Simulation summary

hafnium zirconium oxide (HfZrO4) (Pc, monoclinic), C-on-O substitution adjacent to a Sr-on-Hf substitution (CO–SrHf), polar orthorhombic phase, Hf and Zr in alternate (001) planes, charge +1, spin 1/2, on the O site with 2 Hf and 2 Zr at a mean 2.19 Å, about C1 symmetry, nucleus: Zr with 6 O at 2.03 to 2.31 Å and 1 C at 2.28 Å, 2.28 Å from the atom with the most spin by HSE (remark: this charge is never the stable one) → quadrupole interaction constant eQV_zz/h for zirconium-91 64.0 MHz, quadrupolar asymmetry parameter ηQ 0.68, spin density integrated over the atom's Voronoi cell 0.094 electrons, atomic s spin population ρs (PAW sphere) 0.011 electrons, local p-channel spin population (PAW-sphere projection) 0.006 electrons, atomic d spin population ρd (PAW sphere) 0.063 electrons